{"formula": "ordered MoS0.5Se1.5", "sg": "P3m1, No. 156", "case": "neutral sulfur antisite on the selenium site (S_{Se}) (site 1 of 3), 24-atom simulation cell", "xc": "PBE+D3(BJ)", "computed largest spacing between adjacent energy levels near the Fermi level [eV]": 0.700, "computed HOMO-LUMO energy gap ΔEHL [eV]": 0.700}
{"formula": "MgGeN2 (magnesium germanium nitride)", "sg": "R-3m, No. 166", "case": "substitutional silver impurity at the magnesium site (Ag_{Mg}), site fraction 1/7", "xc": "PBE+D3(BJ)", "net magnetic moment of the simulation cell (spin only) [Bohr magnetons]": 1, "largest atomic spin magnetic moment [Bohr magnetons]": 0.215}